With PBE0-D3(BJ), we obtain for the gas-phase reaction ReCp(CO)2(NH3) → ReCp(CO)2 + NH3 a r(Re-N), leaving ligand, reactant geometry of 2.204 Å, a total Wiberg-Mayer bond order to the leaving ligand of 0.43, a relaxed force constant of the breaking bond of 160 N/m, a Bader fragment charge of the leaving ligand before dissociation of 0.14 e and an electronic dissociation energy to unrelaxed fragments of 178 kJ mol⁻¹.